Computed values

Compound & Symmetry & System & Functional & Remark & Result \\
\hline
Mg2VO3 & Immm, orthorhombic & +1% uniaxial strain along [010] & DFT-PBEsol & - & CBM effective mass 0.38 m₀ \\
Fe5B2Ga & I4/mcm, tetragonal & - & SevenNet-l3i5 (machine-learned potential) & without LO-TO splitting & maximum zone-center phonon frequency (no LO-TO splitting) 541 cm⁻¹ \\
YNbO4 & P-4m2, tetragonal & - & DFT-PBEsol & doubtful & CBM effective mass 0.60 m₀ \\
Fe2PdMn6 & C2/m, monoclinic & - & SevenNet-0 (machine-learned potential) & not the ground state & E_f 0.08 eV/atom \\
Rh6CoNiAl8 & I4/mmm, tetragonal & +1.5% biaxial strain in the (001) plane & DFT-PBEsol & - & volume 13.0 Å³ per atom \\
YCoC & P42/mmc & - & DFT-HSE06 & doubtful & E_f -0.38 eV/atom \\
PbCd2ZnSe4 & Cm, monoclinic & +1.6% biaxial strain in the (010) plane & B3LYP & - & theoretical direct gap Eg,dir 2.099 eV \\
WTa3Se8 & P-6m2, hexagonal & - & SCAN & doubtful: it includes the strain energy of another functional's geometry & E_f -0.75 eV/atom \\
TiNbPd8 & P4/m & at 6 GPa & HISS & - & theoretical band gap Eg 0.00 eV \\
C4H8I4Sn & P-42_1c, tetragonal & at 4.5 GPa & rVV10 & - & theoretical band gap Eg 2.57 eV \\
Sc5BiSe4 & Immm, orthorhombic & +1% biaxial strain in the (001) plane, other dimensions held & DFT-r2SCAN & - & density of states N(E) averaged over approximately EF ± 0.2 eV 0.576 states/eV per atom; strain energy Es 2.507 meV per atom; mean in-plane stress σ∥ (positive = tensile) 1.775 GPa \\
ScVTa2O8 & P2, monoclinic & +3% biaxial strain in the (001) plane & PET-OMat-S (machine-learned potential) & - & strain energy Es 18.38 meV per atom; mean in-plane stress σ∥ (positive = tensile) 8.090 GPa \\